Calculated properties

We ran r²SCAN on an O atom (bonded to 2 Ga and 1 Zn; 2.82 Å from the defect) at interstitial H (charge -1; as H on metal; nearest metals Ga at 1.7 Å, In at 2.0 Å, In at 2.7 Å, Ga at 3.1 Å and Ga at 3.1 Å) in amorphous InGaZnO4 (cooled at 270 K/ps) (remark: such values missed their lab check; a learned potential made the glass; usually not the lowest form at this charge; the sign means little, as η is near 1) and found that its ¹⁷O quadrupole coupling C_Q (eQV_zz/h) is -4.22 MHz and its ηQ is 0.90.